When an intermediate of the gas-phase ligand exchange Ir(C2H4)2Cp + AlH3 → IrH(C2H4)2 + AlH2Cp (singlet, with both the old and the new bonds) is calculated with r2SCAN-D4//ωB97X-D3(BJ) (remark: not checked against measurements), the enthalpy at 298 K relative to the separated reactants is -91.6 kJ/mol.

When thermal atomic layer deposition of molybdenum on Mo(110) from alternating pulses of MoO$_{2}$(acac)2 and Si$_{2}$H$_{6}$ (doses: 10 Pa for 2 s then 100 Pa for 10 s, with 5 s purges, acac: acetylacetonate) is calculated with a mean-field microkinetic model on rev-vdW-DF2 (worse than guessing on published processes) (remark: this model missed its lab check; the model has no sink for the precursor's carbon, so any that stays limits growth; no growth of Mo, with solid SiO2 favoured; that may be false, as this functional puts deposition too far uphill), the net Mo growth per cycle (300 °C) is 0.00 atoms/nm².

We ran transition-state theory on HSE06-D3(BJ)//r2SCAN+rVV10 on the reaction N-H* + Hf(NMe2)4 → N-Hf(NMe2)3* + HNMe2 (Hf(NMe2)4 = tetrakis(dimethylamido)hafnium) at a full inhibitor layer of butanal (bound by butanal → C4H8O*; 0.9 per nm²) on a-Si$_{3}$N$_{4}$ with 4.3 NH$_{2}$/nm² and 4.3 NH/nm² (1.16 nm² cell, gas at 10 Pa) (remark: not checked against measurements; its edge-sharing tetrahedra may be unusually reactive; one patch of a glass that a learned potential made; the slab has a lower form; with estimated vibrations) and found that its log10 of the net rate per site in s⁻¹, ignoring competing reactions (150 °C) is 3.2, its log10 of the net rate per site in s⁻¹, ignoring competing reactions (250 °C) is 1.2 and its log10 of the net rate per site in s⁻¹, ignoring competing reactions (350 °C) is -0.2.

We ran HSE06 hybrid DFT on interstitial H near the a-HfO$_{2}$/a-In$_{2}$O$_{3}$ interface (3.0 Å into the amorphous HfO2 from interface 2, bonded to 1 O at charge +1, bonded to 3 Hf at charge -1) (remark: one site in one model) and found that its net spin moment (charge state +1) is 0.00 μB, its length of the H atom's shortest bond, to O (charge state +1) is 0.986 Å and its intrinsic atomic orbital (IAO) charge of the H atom (charge state +1) is 0.35 e.

When a $\mathrm{V_{Pd}}$ center in palladium silicide PdSi (Pnma, No. 62) is calculated with PBEsol + transition-state theory with r2SCAN vibrations (remark: the same calculation in r2SCAN missed its lab check on diffusion in compounds; a lower path may exist), the log10 of the defect's own diffusion coefficient in cm²/s at 300 °C (along a) is -21.4.

We ran scalar-relativistic r2SCAN on a pair of neutral Al and Cr atoms in vacuum (lowest electronic state found, the interaction energy over the bare nuclei's repulsion) (remark: not checked against measurements) and found that its screening function (1 Å apart) is 0.0144, its screening function (1.1 Å apart) is 0.00995, its screening function (1.2 Å apart) is 0.00699, its screening function (1.3 Å apart) is 0.00498, its screening function (1.4 Å apart) is 0.00359 and its screening function (1.5 Å apart) is 0.00260.

When gaseous FeI2(CO)2 (name: dicarbonyldiiodoiron) is calculated with ωB97M-V//ωB97X-D3(BJ) (remark: a ground state's spin is unsure), the electronic energy of the triplet relative to the quintet is 0.30 eV.

When the fragmentation CH$_{3}$CH(a) → CH$_{3}$(a) + CH(a) on (210)-oriented TiSi with silicon termination (axis convention b < c < a) is calculated with harmonic transition-state theory on RPBE//rev-vdW-DF2, the log10 of the forward rate constant in s⁻¹ (200 °C) is -2.9, the log10 of the forward rate constant in s⁻¹ (300 °C) is 0.1, the log10 of the forward rate constant in s⁻¹ (400 °C) is 2.2 and the log10 of the backward rate constant in s⁻¹ (300 °C, per site at unit coverages) is 4.7.

We ran r2SCAN meta-GGA on the lanthanum ruthenium silicide LaRuSi$_{3}$ (I4mm, No. 107) (r2SCAN structure) and found that its product ρλ of resistivity and mean free path (constant mean free path, along a) is 20.7 ×10⁻¹⁶ Ω m², its product ρλ of resistivity and mean free path (constant mean free path, along c) is 12.4 ×10⁻¹⁶ Ω m² and its product ρλ of resistivity and mean free path (constant mean free path, from the conductivity's mean over directions) is 16.9 ×10⁻¹⁶ Ω m².

When a surface O atom (bonded to H and 2 Al; donating an H bond to Cl; 2.4 Å below the adsorbate-free surface's top heavy atom) beside reacted SiMeCl3 (split into CH3Cl2Si (on O) and Cl (with no bond to the surface)) on OH-terminated amorphous Al$_{2}$O$_{3}$ (7.2 OH nm⁻²) (coverage 0.90 per nm²) is calculated with r2SCAN ΔSCF on r2SCAN+rVV10 geometries (remark: its lab check passed, but had no case like this; one small patch, and a learned potential made the glass; the surface is metastable, as it has a lower form; other products may be lower), the core-level O 1s binding energy (from the vacuum level of the adsorbate-free surface, calibrated to one measured line) is 538.11 eV, the core-level O 1s binding-energy shift (relative to the substrate's own line) is 2.07 eV, the initial-state part of the O 1s shift (relative to the substrate's own line) is 1.49 eV and the final-state (screening) part of the O 1s shift (relative to the substrate's own line) is 0.58 eV.

When wz-Al$_{0.75}$Sc$_{0.25}$N with Si and compensating vacancies on 6.25% and 2.08% of the cation lattice sites, respectively ((0001) film at -1% biaxial strain, one quasi-random Al32Sc12Si3N48 cell) is calculated with DFT (PBEsol) (remark: not checked against measurements), the longitudinal sound speed along c at open circuit is 9.08 km/s.

When CH$_{2}$CNHCH adsorbed on the Rh(111) surface is calculated with optB88-vdW//rev-vdW-DF2 (remark: the same calculation in rev-vdW-DF2 missed its lab check), the formation energy (against CH4(g), NH3(g) and H2(g)) is 3.12 eV.

We ran HISS on Y on Si's site in zinc-blende SiGe (F-43m) (an ordered alloy, net spin 1 μB at charge 0 and 0 μB at charge -1) (remark: such values missed their lab check) and found that its emission width at 0 K (hole capture at charge -1) is 0.11 eV.

When Al(CH3CH(CH3)O)(N(CH3)2) adsorbed on Al-terminated Al3Ti(110) is calculated with rev-vdW-DF2, the C-O bond length within the adsorbate is 1.46 Å, the Al-N bond length within the adsorbate is 1.94 Å and the C-N bond length within the adsorbate is 1.48 Å.

When the gas-phase ion-pair formation e⁻ + SiH(OEt)2 → Si(OEt)2⁺ + H⁻ + e⁻ is calculated with B2GP-PLYP-D3(BJ)//ωB97X-D3(BJ) (remark: not checked against measurements), the thermochemical threshold energy at 0 K is 9.41 eV.

We ran rev-vdW-DF2 on CH$_{3}$NC(CH$_{3}$)NCH(a) → CH$_{3}$NC(CH$_{3}$)NC(a) + H(a) on RhAl(110)-Al/Rh (remark: this method missed its lab check) and found that its activation barrier from the adsorbed reactant is 0.96 eV.